First-principles data

the gas-phase dissociation GaMe2(NCO)⁻ → GaMe(NCO) + CH3⁻ by ωB97M-V//ωB97X-D3(BJ) (remark: not checked against measurements) => dissociation energy at 0 K 3.68 eV
GeCl3(OH)⁻(g) → GeCl3⁻(g) + OH(g) by ωB97M-V//ωB97X-D3(BJ) (remark: not checked against measurements) => dissociation energy at 0 K 1.92 eV
gas-phase dissociation SeH(vinyl)⁺ → Se(vinyl)⁺ (rearranged) + H by ωB97M-V//ωB97X-D3(BJ) (remark: not checked against measurements; a ground state's spin is unsure) => dissociation energy at 0 K 3.08 eV
gas-phase dissociation AlHEt⁻ → AlEt + H⁻ by ωB97M-V//ωB97X-D3(BJ) (remark: not checked against measurements) => dissociation energy at 0 K 2.16 eV
gas-phase elimination of an atomic hydrogen anion from C2HF⁻ to leave C2F, parent molecule: fluoroacetylene by ωB97M-V//ωB97X-D3(BJ) (remark: not checked against measurements; the ion is at best metastable) => dissociation energy at 0 K 4.62 eV
AlH(NH2)⁻(g) → AlH⁻(g) + NH2(g) by ωB97M-V//ωB97X-D3(BJ) (remark: not checked against measurements) => dissociation energy at 0 K 3.89 eV
the gas-phase dissociation CH2=CF⁻ → CF⁻ + CH2, parent molecule: 1-fluorovinyl radical by ωB97M-V//ωB97X-D3(BJ) (remark: not checked against measurements) => dissociation energy at 0 K 6.45 eV
gas-phase dissociation InMe(NH3)⁻ (in loosely held pieces) → InMe⁻ + NH3 by ωB97M-V//ωB97X-D3(BJ) (remark: not checked against measurements; the ion is at best metastable; a dipole-bound anion wouldn't show in this basis) => dissociation energy at 0 K 0.13 eV
Cl⁺ elimination from BCl3(OH2)⁺ in vacuum to yield BCl2(OH2) by ωB97M-V//ωB97X-D3(BJ) (remark: not checked against measurements) => dissociation energy at 0 K 7.85 eV
unimolecular decomposition of the isolated WO(OH) cation to WO + OH⁺ by ωB97M-V//ωB97X-D3(BJ) (remark: not checked against measurements; a ground state's spin is unsure) => dissociation energy at 0 K 9.66 eV
gas-phase dissociation SiCl(NHMe)⁺ → Si(NHMe)⁺ + Cl by ωB97M-V//ωB97X-D3(BJ) (remark: not checked against measurements) => dissociation energy at 0 K 2.25 eV
gas-phase elimination of an atomic fluorine anion from MoF(NH2)⁻ to leave Mo(NH2) by ωB97M-V//ωB97X-D3(BJ) (remark: not checked against measurements; a ground state's spin is unsure; a structure keeps a stray imaginary mode) => dissociation energy at 0 K 3.07 eV